Simulation summary

Crystal & Symmetry & Case & Functional & Remark & Result & experiment \\
\hline
O6 Ru1 Sn1 Sr2 & #123 & at 8 GPa & vdW-DF-cx & not the ground state & electronic density of states near the Fermi level (within about 0.2 eV) 0.421 states/eV per atom & - \\
Ca1 Cl2 & - & nanosheet & r²SCAN & - & a 4.098 Å; average nearest-neighbor distance 2.752 Å; distance between the outermost atomic planes 2.813 Å; shortest Ca–X distance (X in the first shell) 2.752 Å; maximum distance from Ca to its first-shell neighbors 2.752 Å & - \\
Mo1 S1 Se1 & #8 & +1% biaxial strain in the (100) plane & PBE+D3(BJ) & - & maximum distance from S to its first-shell neighbors 2.419 Å; out-of-plane strain ε$_{⊥}$ for the (100) orientation -0.376 % & - \\
Ca1 Mn2 Te3 & #164 & - & GGA-PBEsol & not the ground state & net magnetic moment μ 1.58 μB per atom & - \\
ordered GaSe$_{0.625}$S$_{0.375}$ & #156 & - & PET-OMat-S+D3(BJ) (machine-learned potential) & without LO-TO splitting & highest optical phonon frequency at Γ 326 cm⁻¹ & - \\
ordered AlP$_{0.5}$As$_{0.5}$ & #160 & - & GGA-PBEsol & - & crystal density 3.064 g/cm3; average nearest-neighbor distance 2.393 Å; a 3.942 Å; c lattice constant 19.32 Å; d$_{min}$(Al–any atom) 2.371 Å & - \\
simple cubic Bi & - & at 0.5 GPa & WC & - & total DOS at the Fermi energy 0.556 states/eV per atom; average band velocity magnitude at E$_{F}$ 17.09 10⁵ m/s; polycrystalline shear modulus in the Voigt-Reuss-Hill approximation 19.57 GPa; Young's modulus (Voigt–Reuss–Hill average) 52.57 GPa; C$_{11}$ 143.5 GPa; C$_{12}$ 12.06 GPa & Bi (R-3m) at ambient pressure: shear modulus 12 GPa, Young's modulus 32 GPa (in tension) \\
In1 Si1 & #119 & - & r²SCAN & doubtful: it includes the strain energy of another functional's geometry & formation enthalpy 0.46 eV/atom & - \\
Li1 Pt7 & #225 & - & GGA-PBEsol & - & ν$_{VRH}$ 0.333; longitudinal acoustic velocity (polycrystalline average) 4.557 km s⁻¹; polycrystalline transverse sound velocity 2.278 km s⁻¹; Debye temperature from elastic constants 312.0 K & - \\
kesterite Cu$_{2}$ZnSnS$_{4}$ & - & +4.5% uniaxial strain along [100] & GGA-PBE & - & energy difference ΔE with respect to the unstrained lattice 6.378 meV per atom; uniaxial stress (tension positive) 2.347 GPa & - \\
Au1 Pt1 & #187 & - & GGA-PBE & - & formation enthalpy 0.05 eV/atom & - \\
I2 Mo1 P2 W1 & #187 & at 4 GPa & PBE+D3(BJ) & - & a 3.304 Å; c lattice constant 12.05 Å; crystal density 8.683 g/cm3; average nearest-neighbor distance 2.598 Å; shortest W–X distance (X in the first shell) 2.430 Å; maximum distance from W to its first-shell neighbors 2.430 Å & - \\
MgAgAs-type ScAuSn & - & - & rev-vdW-DF2 & - & ν$_{VRH}$ 0.287; longitudinal acoustic velocity (polycrystalline average) 4.189 km s⁻¹; polycrystalline transverse sound velocity 2.288 km s⁻¹; Debye temperature from elastic constants 267.7 K & - \\
Co7 Rh1 & #12 & +2% uniaxial strain along [001] & GGA-PBEsol & - & theoretical bandgap 0.00 eV & - \\
Cl2 Pb1 & - & nanosheet, on the lattice of PbBr2 & GGA-PBEsol & - & electron affinity 4.31 eV & - \\
Al3 As2 Sb1 & #156 & -3% biaxial strain in the (0001) plane & MACE-MPA-0 (machine-learned potential) & - & atomic volume 24.3 Å3/atom & - \\